DFT results

According to AM05, tetragonal MgSrS2 in P4/mmm has a hole conductivity effective mass (directional harmonic mean) of 0.446 m_0, a Hill shear modulus of 38.14 GPa, an E_VRH of 94.03 GPa, an elastic constant C11 of 107.2 GPa and an elastic constant C12 of 44.12 GPa.